DFT results

Calculations on the ligand transfer F* + Al(CH3)3 → CH3* + AlF(CH3)2, which hands CH3 to a top Hf atom (originally bonded to 5 F and 3 O) on fluorinated monoclinic HfO2(-111), with 18.3 F per nm² (1.31 nm² cell) with RPBE//r2SCAN+rVV10 (remark: not checked against measurements; the starting site has a lower form; the surface is metastable, as it has a lower form) yield an energy of the lowest-energy bound state located relative to the separated reactants of -0.11 eV and a reaction energy from the most strongly bound state found to the separated products of 0.50 eV. With ωB97M-V//r2SCAN+rVV10, we obtain for the ligand transfer F* + AlCl(CH3)2 → CH3* + AlFCl(CH3), which hands CH3 to the added Zn atom (originally bonded to 5 F) on ZnF2 (110) with one ZnF2 unit added (1.65 nm^2 surface supercell) (remark: not checked against measurements) an energy of the lowest-energy bound state located relative to the separated reactants of -3.32 eV. With rev-vdW-DF2//r2SCAN+rVV10, we obtain for the ligand transfer F* + TiCl4 → Cl* + TiFCl3, which hands Cl to a top Hf atom (originally bonded to 6 F; already with 1 Cl in place of as many F) on HfF4(100) (1.52 nm² cell) (remark: not checked against measurements) an energy of the lowest-energy bound state located relative to the separated reactants of -0.48 eV and a reaction energy from the most strongly bound state found to the separated products of 0.76 eV. Calculations on the ligand transfer F* + SiCl2(CH3)2 → Cl* + SiFCl(CH3)2, which hands Cl to a top Al atom (originally bonded to 5 F) on 5-fold site of α-AlF3(01-12) (1.92 nm^2 surface supercell) with HSE06-D3(BJ)//r2SCAN+rVV10 (remark: not checked against measurements) yield an energy of the lowest-energy bound state located relative to the separated reactants of -1.62 eV.